HSE06 ΔSCF on r2SCAN+rVV10 geometries run on hydroxylated α-Al2O3(0001) (15.3 bridging OH/nm²), surface O atom (bonded to 2 Al, and to Ta of the adsorbate; 0.1 Å above the adsorbate-free surface's top heavy atom; one of 2 alike) beside the adsorbed product of the step O-H* + O-TaCl4* → (O)2TaCl3* + HCl (earlier: TaCl5 binds at O-H and loses Cl as HCl), adsorption density 0.73 nm⁻² (remark: its lab check passed, but had no case like this; the product may have lower forms) finished: binding energy Eb of the oxygen 1s level with respect to the vacuum level of the surface without adsorbates (calibrated to one measured line) = 534.47 eV, EB(O 1s) − EB(substrate O 1s) = 0.32 eV
DFT-r2SCAN run on Mo at the coincidence interface of Ir(111) with N-terminated wurtzite AlN(000-1), one solute atom per 0.77 nm², matched at 4:3 surface cells, rotated by 30°, AlN strained by 1% and 1% (remark: not checked against measurements; an idealized interface, with no sites tried inside the AlN; the fracture surfaces are metastable) finished: ΔE_seg (free surface) for a solute moving from a bulk Ir substitutional site onto the Ir fracture surface, negative if bound = -0.21 eV
r2SCAN+rVV10 run on one cesium atom on an unsupported, defect-free monolayer of InSe, initial adsorption site, periodic layer of 64 atoms per supercell (remark: the spin state depends on the k-mesh) finished: E_HOMO − E_vac (atom side) = -3.09 eV, E_LUMO − E_vac (atom side) = -3.03 eV
DFT-PBEsol run on bare Al(111), band of the umbrella of CH3 bonded to N (2 modes per cell) at the reacting site after the step SiMe3(NMe2) → SiMe3* + NMe2*, 1.1 nm² cell (remark: not checked against measurements; the product may have lower forms) finished: integrated IR absorption intensity per cell, polarised along the surface normal = 0.1 km/mol
rev-vdW-DF2//r2SCAN+rVV10 run on GaN(0001) with 75 % F coverage relative to top-layer Ga, reaction Ga(Me2amd)* + F* + H(Me2amd)(g) → Ga(Me2amd)2* + HF(g) (Me2amd = N,N'-dimethylacetamidinate) at a top Ga atom (originally bonded to 3 N and 3 F), 1.40 nm² supercell (remark: not checked against measurements; a state may be metastable; the polar slab has an unscreened field) finished: ligand-uptake reaction energy = 2.78 eV
DFT-HSE06 run on MgO (#225), substitutional nitrogen on the oxygen site adjacent to an oxygen vacancy (NO–VO), charge 0, spin 1/2, about C2v symmetry, nucleus: O with 6 Mg at 2.09 to 2.14 Å, 2.09 Å from the atom with the most spin finished: Np↑ − Np↓ in the atom's PAW sphere = 0.015 electrons
DFT-HSE06 run on 3C-SiC (#216), substitutional copper on the silicon site (CuSi), 3C polytype, charge -1, spin 1, about C3v symmetry, nucleus: Si with 4 C at 1.86 to 1.90 Å, 3.06 Å from the atom with the most spin, mean of 6 alike finished: Voronoi spin population of the atom = 0.013 electrons, l = 0 projected spin population in the atom's PAW sphere = -0.001 electrons, Np↑ − Np↓ in the atom's PAW sphere = -0.002 electrons, integrated d spin density inside the atomic PAW sphere = 0.008 electrons
LAK on r2SCAN geometries run on amorphous 1:3:6 indium-gallium-zinc oxide, In atom (bonded to 5 O; 2.79 Å from the defect) at interstitial H (charge -1; as H on metal; nearest metals Zn at 1.7 Å, Ga at 1.9 Å, Ga at 2.8 Å, In at 2.8 Å and Zn at 2.9 Å) (remark: such values missed their lab check, which had only other elements; a learned potential made the glass; usually not the lowest form at this charge) finished: QCC C_Q for In-115 = -98 MHz
DFT-HSE06 run on Ge4SeS3 (#2), interstitial aluminum atom (Al_i), alloy with an ordered atomic arrangement (remark: a further charge may be stable; a lower state may be missing; this method missed its lab check) finished: q_max (stable charge states) = 3 e, lowest charge state that is stable = 0.00 e
r2SCAN with HSE06 band edges run on ZrHfO4 (#4), substitutional lanthanum on the zirconium site (LaZr), ordered phase of the alloy, optimal growth conditions for incorporation, chemical potentials of -8.08 eV (La) and -9.04 eV (Zr) relative to their elemental references (remark: not checked against measurements) finished: defect formation energy of the +1 charge state for EF at the valence band edge = 2.19 eV
RPBE//rev-vdW-DF2 run on elementary step N2O* ⟶ N2* + O* on a Ru(0001) surface precovered with 2,4-dimethylpentadienyl (C7H11) at 1.3 nm⁻², 1.59 nm² cell, dmpd: 2,4-dimethylpentadienyl (remark: not checked against measurements) finished: ΔE_rxn (species adsorbed separately) = -2.79 eV
r2SCAN+rVV10 run on a parallel bilayer of CdCl2 on ZrSe2 with its upper layer shifted 1/6 of the cell's long diagonal from AbC CaB stacking, sites lettered from the bottom, anions in capitals, strained to a common lattice, AbC AbC is at 1/3 (remark: not checked against measurements) finished: stacking energy relative to AbC AbC = 42.84 meV per unit cell, vertical distance between the nearest atomic planes of adjacent layers = 3.449 Å, Δφ (electrostatic potential in vacuum, above minus below) = 76.0 mV
r2SCAN+rVV10 on r2SCAN geometries run on an extra Ni atom in amorphous SiO2 of ordinary density, built by bond switching, charge +1, mean over cells (remark: not checked against measurements; the glass is a bond-switching model) finished: ΔE‡ for 10 Å migration from the lowest-energy site = 0.85 eV
HISS run on an O vacancy near the interface of HfO2 on Ge(001), 0.4 Å into the amorphous HfO2 from interface 1, the upper (001) face of Ge against HfO2, at a site bonded to 2 Ge + 1 Hf (remark: one site in one model; one charge is only metastable; includes a wider rearrangement of the stack; the same calculation in HSE06 missed its lab check) finished: 0/-1 CTL with respect to the VBM of Ge = 1.48 eV
RPBE//r2SCAN+rVV10 run on bare zinc-blende ZnS(110), etch step SOCl2(g) → Cl (on 1 Zn) + SOCl (on 1 S) (SOCl2 breaking its S-Cl bond), 1.22 nm² cell (remark: not checked against measurements; the saddle may be that of another motion) finished: activation energy from the adsorbed state = 0.30 eV, transition state energy with respect to the separated reactants = 0.53 eV, reverse activation barrier, Ea,rev = -0.04 eV, maximum energy climb along the reaction path, from any state to a later one = 0.56 eV
G0W0@ωB97X-D3(BJ)//ωB97X-D3(BJ) run on gaseous TaCl5(NMe3), name: pentachloro(trimethylamine)tantalum (remark: not checked against measurements) finished: ionization energy of occupied level 19, counted from the highest, degenerate levels grouped = 24.4 eV, ionization energy of occupied level 20, counted from the highest, degenerate levels grouped = 25.1 eV, ionization energy of occupied level 21, counted from the highest, degenerate levels grouped = 29.9 eV